First-principles data

When Hf$_{3}$S$_{5}$Se (Cm) is calculated with LDA (remark: doubtful: it includes the strain energy of another functional's geometry), the enthalpy of formation is -1.6 eV per atom. We ran PBEsol on Y substituting for Cd in CdO (F-43m) (6.25% Y) and found that its length of lattice vector a is 5.078 Å, its doped-site bond distance d$_{avg}$, averaged over the 4 nearest neighbours is 2.142 Å and its atomic volume change ΔΩ/Ω$_{0}$ is 0.691 %. When neutral Ga on the Al site (site 1 of 2) in indium gallium aluminum antimonide (InGa$_{4}$Al$_{2}$Sb$_{7}$) (Cm) (42-atom supercell, referenced to the pure elements) is calculated with WC (remark: doubtful: it includes the strain energy of another functional's geometry), the energy of formation is 0.1 eV. When a (11$\bar{2}$0) slab of zirconium niobium carbide (ZrNbC$_{2}$) (R$\bar{3}$m) (film thickness 8.0 Å) is calculated with PBEsol, the near-Fermi-level density of states (DOS, window half-width ≈ 0.2 eV) is 0.294 states/eV per atom. We ran PBE0@PBE on InGaSe2 (R3m) and found that its calculated E$_{g}$^dir is 1.524 eV. When BiSb5Te9 (P1) is calculated with r2SCAN+rVV10, the calculated maximum bandgap in the neighbourhood of the Fermi energy is 0.336 eV and the calculated energy of the lowest unoccupied state relative to the highest occupied state is 0.336 eV. We ran AM05 on a (11$\bar{2}$0) slab of NaMoSO (R3m) (film thickness 6.1 Å) and found that its valence band maximum below the vacuum level is 2.8 eV. Experiment gives bulk ZnSe (wurtzite, P63mc) a band gap of 2.8 eV. We ran PBEsol on a (11$\bar{2}$0) slab of 2H-zinc selenide (film thickness 8.0 Å) and found that its calculated E$_{g}$^dir is 2.164 eV. When a sheet of CoCrS2Br2 (Pmm2) (1 layer) is calculated with rVV10 (remark: doubtful), the WF is 5.9 eV. We ran PBE+D3(BJ) on the neutral Sn vacancy (site 1 of 3) in SnSiC$_{2}$ (P3m1) (36-atom supercell, referenced to the pure elements) (remark: doubtful: it includes the strain energy of another functional's geometry) and found that its energy of formation is 5.8 eV. We ran r2SCAN+D3(BJ) on a 2D sheet of In$_{2}$TeSe (Cm) (thickness of 2 layers) and found that its valence band maximum below the vacuum level is 5.5 eV. When Na$_{5}$Cl$_{3}$I$_{2}$ (C2/m) is calculated with PW91, the effective mass of electrons is 0.35 m_e.